[DFT (r2SCAN)] Ba2DyNpO6 [C2/m]: net magnetisation without the 4f contribution = 0.00 μB per formula unit
[DFT (r2SCAN)] P3 Pd1 [Im-3]: elastic shear modulus = 58.3 GPa, tensile modulus = 150 GPa, Poisson's ratio σ = 0.28, crystallographic density Dx = 4.84 g/cm³, K = 115 GPa, Ranganathan–Ostoja-Starzewski anisotropy index = 0.04 [measured: density 5.787 g/cm³ (x-ray)]
[DFT (r2SCAN)] Co1 Pd1 Ti1 [C2/m] (remark: metallic, and in good metals electrons carry most of the heat): Pugh's ductility index (B/G) = 2.67, longitudinal wave speed cL = 5.47 km/s, shear wave velocity = 2.73 km/s, average speed of sound = 3.06 km/s, Debye characteristic temperature = 379 K, minimum lattice thermal conductivity κ_min = 1.1 W/mK
[hybrid DFT (HSE06)] Ce1 Na2 Sr1 Te4 [P2/m]: computed Eg (direct) = 1.38 eV, computed fundamental gap including spin–orbit effects = 0.80 eV, computed lowest direct bandgap including spin-orbit interaction = 1.12 eV
[hybrid DFT (HSE06)] Ga2 Mn1 Mo1 O8 [Cmmm]: computed Eg (direct) = 1.85 eV
[DFT (r2SCAN)] Mg7Ag2In [P3m1]: mean atomic volume = 22.4 Å3/atom
[r2SCAN+rVV10] BaPuBr4 [C2/c]: computed Eg (direct) = 0.58 eV, computed fundamental gap including spin–orbit effects = 0.27 eV
[DFT (r2SCAN)] NiGaS2 [P-4m2]: Ni 3d orbital occupancy per atom = 8.8, centroid of the occupied Ni 3d PDOS (EF = 0) = -1.95 eV, Ga 4s orbital occupancy per atom = 1.0, centroid of the occupied Ga 4s PDOS (EF = 0) = -8.81 eV, Ga 4p orbital occupancy per atom = 1.7, S 3p orbital occupancy per atom = 4.6
[r2SCAN+rVV10 shifted to the HSE06 gap] CrSiSe3 [R-3]: computed optical absorption onset relative to Eg = 0.31 eV, E_onset (direct absorption, α = 10/μm) = 2.51 eV, 589 nm absorption coefficient due to k-conserving transitions = 0.00 per μm, η_max of an ideal 0.5 μm thick solar cell (direct transitions only) = 12.6 %
[r2SCAN+rVV10] C20H18 [C2]: Bader volume averaged over C sites = 10.4 Å³, Bader volume averaged over H sites = 6.7 Å³
[DFT (r2SCAN)] Ga9 Y2 Zn1 [P4/mmm]: interband contribution to ε2 at 0.5 eV = 129, interband contribution to ε2 at 0.75 eV = 107, interband contribution to ε2 at 1 eV = 89, interband contribution to ε2 at 1.25 eV = 66, interband contribution to ε2 at 1.5 eV = 53, interband contribution to ε2 at 2 eV = 40
[r2SCAN+rVV10 shifted to the HSE06 gap] Ag4GeTe3 [Cc]: long-wavelength refractive index = 4.56, electronic dielectric constant = 20.8, index of refraction n for 589 nm light = 3.52, optical birefringence (λ → ∞) = 0.887, optical birefringence at 589 nm = 0.368, E_onset (direct absorption, α = 1/μm) = 0.69 eV
[DFT (r2SCAN)] Ga1 Ir2 La2 [Immm]: bare intraband plasma frequency ħω_p = 3.70 eV, smallest eigenvalue of the unscreened plasma frequency tensor = 2.70 eV, lowest plasmon frequency = 12.44 eV, solar absorptivity of the opaque material = 45 %, VLT (10 nm film) = 30 %, bandwidth of hyperbolic dispersion = 0.00 eV
[DFT (r2SCAN)] Ir3 Mg1 Sn4 Sr2 [P-4m2]: DOS at the Fermi level = 0.62 per eV per atom
[DFT (r2SCAN)] In3 Ir2 Y3 [P-62m]: volume-specific absorption cross-section σ_abs/V of a small sphere in H₂O (400–700 nm) = 20 μm²/μm³, volume-specific absorption cross-section σ_abs/V of a small sphere in H₂O (700–1350 nm) = 4.8 μm²/μm³
[DFT (r2SCAN)] Ca1 Ge1 Zn11 [C2/m]: second-order elastic constant C44 = 55.6 GPa, second-order elastic constant C55 = 43.5 GPa, second-order elastic constant C66 = 40.9 GPa, second-order elastic constant C15 = -4.6 GPa, second-order elastic constant C25 = 5.8 GPa, second-order elastic constant C35 = -5.2 GPa